{"compound": "HfSiO₄/Si(001)", "system": "Hf atom (bonded to 5 O at 1.85 to 2.26 Å; 2.2 Å from the defect's centre; 2.0 Å into the amorphous HfSiO4 from the interface) at an O vacancy (charge +2; 2.8 Å into the amorphous HfSiO4 from the interface) in a stack", "method": "HSE06", "remark": "one small model of the interface", "intrinsic-atomic-orbital (IAO) charge of Hf (ground state) [e]": 1.64}
{"compound": "α-cristobalite SiO₂(101) with a single-silanol density of 4.9 nm⁻²", "system": "band of the bend of OH bonded to In and Si (one mode per cell) at the reacting site after the step O-SiMe3* + InMe3 → O-InMe2* + SiMe4 (earlier: SiMe3(NMe2) binds at O-H and loses NMe2 as HNMe2), 1.6 nm² cell", "method": "r2SCAN+rVV10", "remark": "not checked against measurements; the product may have lower forms", "infrared intensity (per cell, field normal to the surface) [km/mol]": 72}